DFT results

rhombohedral HfTiSnS6 (No. 146) was studied in r²SCAN+D3(BJ), where its lowest ω_opt(Γ) (< 0 if imaginary) equals 39.97 cm⁻¹.
Within r2SCAN, Mg_In (next to 4 In and 8 Zr) in orthorhombic Zr5In3 (No. 65) (doped with 8.33% magnesium) is found to have an a-axis length of 8.954 Å, a b lattice parameter of 8.884 Å, a cell length c of 4.473 Å, a ⟨d⟩ from the doped site to its 12 NNs of 3.180 Å and a change in average atomic volume of -0.122 %.
Within r²SCAN+D3(BJ), Cd_Mg in tetragonal MgPt2Ga (No. 139) (1-in-8 replacement) is found to have a DOS within ~0.4 eV of EF of 0.238 states/eV per atom.
The (10-11) surface of Nb3N2 (R-3c) (8.7 Å film) was studied in MACE-MPA-0 (machine-learned potential), where its surface formation energy equals 2.23 J/m².